Crystal & Symmetry & System & Method & Remark & C_Q(⁹¹Zr) [MHz] & Voronoi spin population of the atom [electrons] \\
\hline
monoclinic ZrO2 & P21/c & interstitial H next to interstitial O, charge 0, spin 1/2, about C1 symmetry, nucleus: Zr with 8 O at 2.06 to 2.36 Å, 4.26 Å from the atom with the most spin & r²SCAN on HSE06 geometries & this charge is never the stable one & -28.6 & 0.009 \\